Simulation summary

Calculations on GePd3Si3Zr in Pm, no. 6 with PET-MAD-S 1.6 (machine-learned potential) yield a frequency of the lowest Γ-point optical mode (negative values denote imaginary frequencies) of 56.37 cm^-1.

With PET-MAD-S 1.6 (machine-learned potential), we obtain for I6LiNa2Sb in P4/m, no. 83 a heat of formation of -1.04 eV/atom.

With DFT (r2SCAN), we obtain for ReW in Cmmm, no. 65 a frequency of the lowest Γ-point optical mode (negative values denote imaginary frequencies) of 99.67 cm^-1.

With DFT-PBEsol, we obtain for cubic perovskite BaMoO3 a volume of 12.9 Å^3/atom.